Simulation summary

When CsCl-type cobalt monosilicide in Pm$\bar{3}$m, no. 221 (no spin) is calculated with DFT-HSE06 (remark: doubtful: it includes the strain energy of another functional's geometry), the energy difference ΔE relative to the calculation started from ferromagnetic (FM) order is 486.7 meV per Co atom.
When AlLiSe₂ in I-42d (-2.4% uniaxial strain along [100]) is calculated with DFT-PBEsol, the directionally averaged hole effective mass (harmonic mean) is 0.556 mₑ, the elastic strain energy is 1.368 meV per atom and the uniaxial stress (tension positive) is -0.722 GPa.
When ordered Ta$_{2.5}$Nb$_{2.5}$Mn in Pmmm, no. 47 is calculated with optB88-vdW (remark: doubtful: it includes the strain energy of another functional's geometry), the enthalpy of formation is -0.02 eV atom⁻¹.
When iron trigallide (FeGa$_3$) in P4$_2$/mnm, no. 136 (-0.75% uniaxial strain along [100]) is calculated with DFT-HSE06, the computed bandgap is 0.97 eV.
When Hg$_3$Zn$_4$Te$_7$ in R3m, no. 160 (R3m order with 43% unlike pairs) is calculated with DFT-HSE06, the computed lowest direct band-gap energy E$_{dir}$ is 0.898 eV.
We ran DFT-r2SCAN on LaPtGeSi in Cmcm, no. 63 and found that its lattice parameter a is 4.356 Å, its lattice constant b is 17.22 Å, its length of lattice vector c is 4.341 Å, its calculated density is 8.864 g/cc and its ⟨d$_{NN}$⟩ is 2.668 Å.
We ran LDA (VWN) on bcc sulfur hexafluoride in Im$\bar{3}$m, no. 229 (at 8 GPa) and found that its computed bandgap is 6.82 eV.
We ran DFT-r2SCAN on β-tungsten (+2% uniaxial strain along [111], other dimensions held) and found that its computed bandgap is 0.00 eV. In experiments on unstrained W (β, Pm-3n), the band gap is 0 eV (a metal, no gap).